Within HSE06, Mg on Al's site next to a vacancy of Al in wurtzite AlN [P63mc] (charge -1, spin 3/2, about Cs symmetry, nucleus: Al with 4 N at 1.87 to 1.89 Å, 3.74 Å from the atom with the most spin, mean of 2 alike) (remark: the isotropic part lacks core polarization) is found to have an isotropic hyperfine parameter a for ²⁷Al of -8.86 MHz and a ²⁷Al anisotropic hyperfine constant b (A∥ = a + 2b) of 0.36 MHz.
Mg_Al–N_O in α-alumina [R-3c, rhombohedral] (charge -1, spin 1/2, about C1 symmetry, nucleus: Al with 1 N at 1.86 Å and 5 O at 1.86 to 2.01 Å, 1.86 Å from the atom with the most spin) was studied in DD-PBE0 on HSE06 geometries (remark: the isotropic part lacks core polarization), where its isotropic hyperfine parameter a for ²⁷Al equals -34.2 MHz and its ²⁷Al anisotropic hyperfine constant b (A∥ = a + 2b) equals 0.60 MHz.